Computed values

formula; case; method; remark; -2 → -1 charge transition level above the valence band top, atoms fixed in the relaxed structure of charge state -2 [eV]; vertical (Franck–Condon) -2 → -1 transition level below the CBM [eV]
glassy O63.64Zr18.18Al18.18; Co dopant on an Al site, mean over sites; HSE06; "this method missed its lab check; a learned potential made the glass"; 3.31; 1.99